Calculated properties

When a (110)-oriented surface of Y₄ScCu₅ (P4/mmm) (t_film = 9.6 Å) is calculated with r2SCAN, the ⟨d_NN⟩ is 2.758 Å, the slab thickness between the outermost nuclei is 7.550 Å and the shortest interatomic distance d_min is 2.593 Å. When PbCd₂SeTe₂ (Cm) is calculated with HSE06, the mean atomic volume is 36.5 Å^3/atom. When a neutral Cr monovacancy (V_{Cr}) in ZrCrB (P4/nmm) (pure-element reservoirs, 24-atom supercell) is calculated with PET-OMat-S (machine-learned potential), the formation enthalpy is 2.02 eV. We ran r2SCAN on Cu replacing Ni (Cu_{Ni}) in K2NiF4-type Rb₂NiF₄ (1/4 substitution) and found that its a-axis lattice constant is 4.111 Å, its unit-cell parameter c is 13.58 Å, its average bond length at the dopant site (6 nearest neighbors) is 2.040 Å and its volume change per atom is 0.895 %. We ran HSE06 on Cu₅Al (P6̄2m) and found that its near-Fermi-level density of states (DOS, window half-width ≈ 0.2 eV) is 0.219 states/eV per atom. We ran MS0 on InSb₃S₆ (P2₁/m) and found that its calculated minimum direct band gap is 0.991 eV. We ran r2SCAN on Cu replacing Ag (Cu_{Ag}) in RhPtAg (P4/nmm) (Cu doping level: 12.5%) and found that its near-Fermi-level density of states (DOS, window half-width ≈ 0.4 eV) is 0.883 states/eV per atom. We ran SCAN on a sheet of GaSBr (Pmn21) (3 layers) and found that its electron affinity (EA) is 4.25 eV. We ran PBEsol on the (110) surface of HfTiSe4 (Imma) (12.9 Å film) and found that its E_vac − E_F is 5.38 eV. When the (0001) surface of EuCd2Sb2 (P-3m1) (14.9 Å film) is calculated with r2SCAN, the near-E_F spin polarization is 95.76 % and the max. atomic spin moment m_s is 6.963 Bohr magnetons. We ran HSEsol on the (110) surface of AlNbO4 (C2/c) (8.6 Å film) (remark: doubtful: it includes the strain energy of another functional's geometry) and found that its surface formation energy is 1.67 J/m2. When a (112̄0)-oriented surface of Cu₃Al₄ (R3̄m) (t_film = 5.6 Å) is calculated with optB88-vdW, the calculated band gap is 0.00 eV.